compound  symmetry  system  functional  E_surf [J/m2]
SbTeY2 (11-20)  R-3m  film thickness 8.6 Å  r2SCAN  0.96